Calculated properties

PBE predicts that SnSTe (No. 160) (on the lattice of WSTe) has a mean density of states in a window of roughly ±0.2 eV centred on E$_F$ of 0.541 states/eV per atom and a Fermi-surface average of v$_F$ of 8.357 10⁵ m/s.
LAK predicts that Ti$_3$CN$_2$ (No. 12) has a mean density of states in a window of roughly ±0.4 eV centred on E$_F$ of 0.343 states/eV per atom.